Computed values

Compound & Method & Energy from the start [eV] \\
\hline
Si: the Si(001) surface with 4 Cl added and 2 Si removed, structure d3fc9b & PBEsol & 0.10 \\